Calculated properties

crystal	method	remark	result
tetragonal ZnSiAs2(100) deposited on cubic BaTe(100)	r2SCAN+rVV10	-	work per unit area to separate the interface into two free surfaces 0.323 J/m2; shortest interatomic distance across the interface 2.68 Å; interfacial dipole shift 1.10 eV
rhombohedral trifluoride-structured AlF3(11−20)–Sn(100) interface	r2SCAN+rVV10	this method failed a lab check: a work of adhesion's change between two substrates	reversible work per unit area to separate the interface into two free surfaces 0.290 J/m2; adhesion work (no more than twice the surface energy of the metal) 0.286 J/m2; Young–Dupré contact angle 121 degrees
rutile RuO2(100) deposited on rhombohedral BiI3(01-12)	r2SCAN+rVV10	this method failed a lab check: work of separation	work per unit area to separate the interface into two free surfaces 0.466 J/m2
monoclinic InGa3N4(010) [wurtzite (11-20)] deposited on tetragonal ZnGeAs2(100)	r2SCAN+rVV10	-	work per unit area to separate the interface into two free surfaces 1.43 J/m2; shortest interatomic distance across the interface 1.87 Å; interfacial dipole shift 0.499 eV
rhombohedral Ni3S2(10-11) deposited on tetragonal AgIn5Se8(001)	r2SCAN+rVV10	this method failed a lab check: work of separation	work per unit area to separate the interface into two free surfaces 0.905 J/m2
L21 Co2FeAl(100) deposited on orthorhombic AgCuS(010)	r2SCAN+rVV10	this method failed a lab check: work of separation	work per unit area to separate the interface into two free surfaces 2.95 J/m2
bcc Na(110) deposited on bcc Ta(110), coincidence cell 2	r2SCAN+rVV10	-	work per unit area to separate the interface into two free surfaces 1.44 J/m2; shortest interatomic distance across the interface 3.14 Å; contact potential difference Φ(Na) − Φ(Ta) -2.08 eV
bcc Na(111) deposited on orthorhombic Nb2C(100)	r2SCAN+rVV10	-	work per unit area to separate the interface into two free surfaces 1.49 J/m2; shortest interatomic distance across the interface 2.56 Å; contact potential difference Φ(Na) − Φ(Nb2C) -0.807 eV
tetragonal Ti5Si4(001) deposited on cubic RbAu(110)	r2SCAN+rVV10	this method failed a lab check: work of separation	work per unit area to separate the interface into two free surfaces 1.33 J/m2
cubic PtSn2(111) deposited on rhombohedral Ca2AsI(0001)	r2SCAN+rVV10	this method failed a lab check: work of separation	work per unit area to separate the interface into two free surfaces 0.222 J/m2
orthorhombic FeAl3Si2(100) deposited on orthorhombic AuSn4(001)	r2SCAN+rVV10	-	work per unit area to separate the interface into two free surfaces 1.53 J/m2; shortest interatomic distance across the interface 2.46 Å; contact potential difference Φ(FeAl3Si2) − Φ(AuSn4) 0.311 eV
B2 PrMg(100) deposited on orthorhombic Y3Ge5(011)	r2SCAN+rVV10	-	work per unit area to separate the interface into two free surfaces 2.62 J/m2; shortest interatomic distance across the interface 2.96 Å; contact potential difference Φ(PrMg) − Φ(Y3Ge5) -1.83 eV